[MACE-MPA-0 (machine-learned potential)] Mg4O8SiSn (space group C2/m, #12), neutral antisite tin on the magnesium sublattice (4-fold site), 28-site supercell, all Δμ = 0 relative to the elemental phases: formation enthalpy = 4.43 eV
[DFT (PBEsol)] titanium monoaluminide (space group P3m1, #156), neutral aluminum interstitial, supercell of 40 atoms: DOS within ~0.4 eV of EF = 0.827 states/eV per atom
[MS1] Br6CaPb2 (space group C2/m, #12), free-standing 2D crystal, 2-layer: ionization potential = 7.08 eV
[r2SCAN+D3(BJ)-ATM] Ga8SSe5Te2 (space group P1, #1), chlorine replacing tellurium (site 2 of 2), on 1 of 4 sublattice sites (remark: doubtful): theoretical largest spacing between adjacent energy levels near the Fermi level = 0.802 eV
[DFT (PBEsol)] yttrium zirconate (space group C2/m, #12), (010) slab, 14.1 Å slab: surface formation energy = 1.24 J/m^2
[r2SCAN meta-GGA] hexagonal tantalum diboride, aluminum replacing tantalum, Al doping level: 25%: DOS within ~0.4 eV of EF = 0.260 states/eV per atom
[DFT (PBEsol)] Cl2CoO8, selenium replacing chlorine in a sheet, on 1 of 6 sublattice sites: theoretical occupied-unoccupied gap = 0.000 eV
[r2SCAN meta-GGA] Li7Mn5O12 (space group P2/m, #10), iron replacing manganese (site 1 of 3), on 1 of 10 sublattice sites (remark: doubtful: the cell isn't fully relaxed): DOS within ~0.4 eV of EF = 0.233 states/eV per atom, DOS spin polarization near EF = -21.57 %, net magnetic moment of the simulation cell (spin only) = 31.26 Bohr magnetons, maximum spin magnetic moment on a single atom = 3.693 Bohr magnetons
[N12] Ag3F8 (space group P21/c), Hg substituting for Ag (site 1 of 2), 8.33% Hg: DOS within ~0.4 eV of EF = 0.310 states/eV per atom
[DFT-LDA] Zr2TiSnTe8 (space group P2/m), As substituting for Te (next to 1 Sn, 1 Ti and 1 Zr), 1 in 16: DOS within ~0.4 eV of EF = 0.481 states/eV per atom
[MVS] AlAuTi, (11-20)-oriented film, approximately 9 Å thick: workfunction = 4.63 eV
[HSE06 hybrid DFT] Ba4SiGe (space group R-3m) (remark: doubtful): theoretical largest spacing between adjacent energy levels near the Fermi level = 0.339 eV
[HISS] Ag4Se5Sn (space group I4/m, #87), (001) slab, 5.5 Å slab: workfunction = 6.19 eV
[DFT (PBEsol)] ZrCu9In2 (space group R-3m), neutral In vacancy, 36-atom cell, from the pure elements: formation enthalpy = 1.67 eV
[r2SCANh] Sb2SnTe4 (space group R-3m, #166): theoretical largest spacing between adjacent energy levels near the Fermi level = 0.675 eV, theoretical occupied-unoccupied gap = 0.675 eV
[r2SCAN+SOC] AlGa2Zr (space group I-4m2, #119), (100) slab, 3.9 Å slab (remark: doubtful): DOS within ~0.2 eV of EF = 0.437 states/eV per atom
[r2SCAN meta-GGA] LiSe2Tb (space group R-3m, #166), (11-20) slab, 4.0 Å slab: surface formation energy = 0.54 J/m^2
[r2SCAN meta-GGA] Y2Sn3Sb (space group I41/amd), Ge substituting for Sn (12-fold site), 1 in 12: substitutional energy = 0.02 eV
[DFT (PBEsol)] SiO2 (space group C2), Sb substituting for Si (site 4 of 4), 25% Sb: net magnetic moment of the simulation cell (spin only) = 1 Bohr magnetons, maximum spin magnetic moment on a single atom = 0.218 Bohr magnetons
[HSE06 hybrid DFT] RuIr8 (space group I4/mmm), (110) surface, 11.5 Å film: theoretical bandgap = 0.00 eV
[DFT (PBEsol)] Cu2NiRh (space group I-4m2, #119), (100) slab, 3.6 Å slab: magnetic moment = 0.23 μB/atom
[r2SCAN meta-GGA] C6MoNbW4 (space group P-6m2, #187), neutral tungsten-site vacancy (site 2 of 2), supercell of 48 atoms: average displacement of first-nearest-neighbor atoms away from the defect site = 0.104 angstrom, max. displacement of host atoms = 0.133 angstrom
[r2SCAN+D3(BJ)-ATM] C2Ti3Zr (space group P-3m1, #164), neutral zirconium-site vacancy, 36-site supercell, all Δμ = 0 relative to the elemental phases: formation enthalpy = 5.05 eV
[DFT-LDA] AgZn4 (space group Immm, #71), (001) slab, 6.8 Å slab (remark: doubtful: it includes the strain energy of another functional's geometry): surface formation energy = 1.43 J/m^2
[r2SCAN-L] Bi2Mg10NiRh7 (space group I4/mmm, #139), widely separated impurity pair: DOS within ~0.4 eV of EF = 0.491 states/eV per atom
[DFT (PBEsol)] stannite copper zinc tin sulfide, oxygen replacing sulfur, on 1 of 16 sublattice sites: substitutional energy = -0.48 eV
[DFT (PBEsol)] alpha-GeSe (space group Pnma), Cd substituting for Ge, 1 in 16 (remark: doubtful: it includes the strain energy of another functional's geometry): substitutional energy = -0.05 eV
[HSE06 hybrid DFT] Ba2CdWO6 (space group I4/m), Ca substituting for Ba, 1 in 6: substitutional energy = 0.60 eV
[rVV10] Bi3Sb3S2Te7 (space group P1), sheet, 1 layer: hole eff. mass (directional harmonic avg.) = 0.433 m_0
[r2SCAN meta-GGA] BaCu (space group R-3m, #166), (11-20) slab, 8.7 Å slab: surface formation energy = 0.52 J/m^2
[r2SCAN meta-GGA] Rh5V4, (100)-oriented film, thickness ≈ 8 Å, indexed as {110} in the underlying cubic cell, Ru substituted for the outermost Rh: DOS within ~0.2 eV of EF = 0.921 states/eV per atom
[HSE06 hybrid DFT] Cu2MgS3SeSi (space group Cm, #8), oxygen replacing sulfur (site 1 of 2), on 1 of 15 sublattice sites: a-axis lattice constant = 5.439 angstrom, unit-cell edge length b = 5.442 angstrom, lattice constant c = 6.550 angstrom, average distance from the dopant site to its 4 nearest neighbors = 2.434 angstrom, ΔV/V (per-atom volumes) = -0.073 %